| Compound | Symmetry | Functional | Remark | E_mix (ref. Ti3Cu2In3 and Ti3Cu2Pb3, both P-62m) [meV atom⁻¹] |
|---|---|---|---|---|
| orthorhombic Pb3In3Cu4Ti6 | Amm2 | optB86b-vdW | doubtful: it includes the strain energy of another functional's geometry | -8.258 |
| orthorhombic Pb5InCu4Ti6 | Amm2 | r2SCAN+rVV10 | doubtful: the cell and its end members may not have kept one structure | 3.450 |